DFT results

When Al2MnWO8(100) surface (Cmmm, No. 65) (9.3 Å thick layer) is calculated with TASK, the total magnetic moment per atom is 0.25 μB/atom.
We ran r²SCAN on the (10-10) surface of LiYbCu2P2 (P-3m1) (13.6 Å film) (remark: doubtful) and found that its electronic DOS in a window of about ±0.2 eV centered on the Fermi energy is 1.074 states/eV per atom.
We ran PBEsol on KCl2(010) surface (C2/m, No. 12) (6.5 Å thick layer) and found that its VBM depth below vacuum is 5.43 eV.
We ran HSE06 on Sc4O(110) surface (Cmce, No. 64) (5.6 Å thick layer) (remark: doubtful: it includes the strain energy of another functional's geometry) and found that its surface energy per unit area is 1.44 J m-2.
When Mn substituting for Ni in Ni2InO4 (I41/amd) (1 in 8) is calculated with r²SCAN, the ΔE_sub is -3.29 eV.
When an Ag_Fe center in K2FeGeTe4 (I-42m, No. 121) (1-in-4 replacement) is calculated with r²SCAN, the unit-cell edge length a is 8.614 Å, the cell parameter along the c axis is 7.077 Å, the ⟨d_NN⟩ (dopant site, 4-fold coordination) is 2.888 Å and the volumetric strain based on volume per atom is -0.215 %.
When Fe3Co2(101) surface (P4/mmm, No. 123) (11.0 Å thick layer) is calculated with GAM, the calculated E_gap is 0.00 eV.
We ran r²SCAN on an Al_Si center in Ag2CuSiS4 (I-4, No. 82) (1-in-4 replacement) and found that its ΔE_sub is -0.32 eV.
When a (11-20) film of TiTaZnC (about 9 Å thick (on the ordered crystal's own axes), with Al for the outermost Ti) is calculated with PBEsol, the E_vac − E_F is 4.08 eV.
We ran r²SCAN+rVV10 on a Ge_Bi center in BiAlF6 (R-3, No. 148) (1-in-4 replacement) and found that its calculated largest energy gap near the Fermi level is 2.769 eV and its calculated gap between the highest occupied and lowest unoccupied levels is 0.907 eV.
When the (101) surface of LaAuO (P4/nmm) (10.6 Å film) is calculated with r²SCAN+D3(BJ)-ATM, the EA is 3.24 eV.
When a 2D slab of Ni2AsSe2 (P6_3/mmc, No. 194) (2-layer slab) is calculated with rev-vdW-DF2, the electronic DOS in a window of about ±0.2 eV centered on the Fermi energy is 0.576 states/eV per atom.
When wurtzite-derived Mg2SbN3(110) surface (5.1 Å thick layer) is calculated with HISS+SOC (remark: doubtful: it includes the strain energy of another functional's geometry), the surface energy per unit area is 1.95 J m-2.
We ran optPBE-vdW on an Al_Sc center in Y3ScO6 (Cmc2_1, No. 36) (1-in-4 replacement) (remark: doubtful: it includes the strain energy of another functional's geometry) and found that its ΔE_sub is 1.13 eV.
When MnNi3(100) surface (I4/mmm, No. 139) (7.0 Å thick layer) is calculated with PET-OMat-S (machine-learned potential) (remark: not the ground state), the surface energy per unit area is 2.29 J m-2.
When TiAl6 (C2/m, No. 12) is calculated with PBEsol, the electronic DOS in a window of about ±0.2 eV centered on the Fermi energy is 0.681 states/eV per atom.
We ran r²SCAN on CaNiSi2(11-20) surface (P6_3/mmc, No. 194) (5.8 Å thick layer) and found that its surface energy per unit area is 1.20 J m-2.
When a V_C⁰ center (next to 1 Nb, 1 Ta and 4 Ti) in Ti2TaNbC4 (I4/mmm, No. 139) (32 atoms per supercell, pure elements as reference) is calculated with r²SCAN-L (remark: doubtful: it includes the strain energy of another functional's geometry), the formation energy is 0.99 eV.
We ran r²SCAN+SOC on a F_N center in Zr4RuN2 (Cmcm, No. 63) (1-in-8 replacement) and found that its electronic DOS in a window of about ±0.4 eV centered on the Fermi energy is 0.464 states/eV per atom.
We ran HSE06 on Ti2GaN(11-20) surface (R3m, No. 160) (7.4 Å thick layer) and found that its E_vac − E_F is 3.16 eV.
When Mg2HgSe3 (Cc, No. 9) is calculated with HSE06 (remark: doubtful), the hole effective mass (harmonic mean over directions) is 0.512 m₀.
When a Pd_Ag center in Ca2Ag2Al3 (C2/m, No. 12) (1-in-12 replacement) is calculated with PBEsol, the electronic DOS in a window of about ±0.4 eV centered on the Fermi energy is 0.484 states/eV per atom.
We ran r²SCAN on a Pb_In center in LiInSi2O6 (C2/c, No. 15) (1-in-4 replacement) and found that its net spin magnetisation per cell is 1 μB and its maximum spin magnetic moment on a single atom is 0.202 μB.
When VCoGe(100) surface (Pnma, No. 62) (6.0 Å thick layer) is calculated with r²SCAN+rVV10, the surface energy per unit area is 2.27 J m-2.
We ran HSE06 on the (100) surface of Cs2Tl3Cl5 (C2/m) (6.7 Å film) and found that its surface energy per unit area is 0.16 J m-2.
We ran HSE06 on a Zr_Y center in YCu2O4 (I4_1/a, No. 88) (1-in-4 replacement) and found that its electronic DOS in a window of about ±0.4 eV centered on the Fermi energy is 0.080 states/eV per atom, its spin polarization near E_F is 99.94 %, its net spin magnetisation per cell is 5 μB and its maximum spin magnetic moment on a single atom is 0.673 μB.
We ran PET-OMat-S (machine-learned potential) on CaMnRuSi2 (I-4m2, No. 119) (remark: without LO-TO splitting) and found that its highest phonon wavenumber at q = 0 (without LO–TO splitting) is 366 1/cm.
We ran r²SCAN+D3(BJ)-ATM on a Cu_Te⁰ center in Cu2ZnSiSe3Te (Cm, No. 8) (32-site supercell) (remark: doubtful) and found that its net spin magnetisation per cell is 0.333 μB and its maximum spin magnetic moment on a single atom is 0.042 μB.
We ran HSE06 on a V_N⁰ center (site 1 of 3) in HfNb5C3N3 (P3m1, No. 156) (48-site supercell) and found that its electronic DOS in a window of about ±0.4 eV centered on the Fermi energy is 0.275 states/eV per atom.
When a sheet of W3Mo2S5Se5 (Cm) (2 layers) is calculated with optB88-vdW (remark: doubtful), the VBM depth below vacuum is 5.37 eV.
We ran r²SCAN+SOC on a V_Sc⁰ center (site 2 of 3) in Sc5Pd4Au (P4/mmm, No. 123) (40 atoms per supercell, pure elements as reference) (remark: doubtful: it includes the strain energy of another functional's geometry) and found that its formation energy is 2.47 eV.
When Ru9Ir (P-6m2) is calculated with MACE-MPA-0 (machine-learned potential), the enthalpy of formation is -0.01 eV atom⁻¹.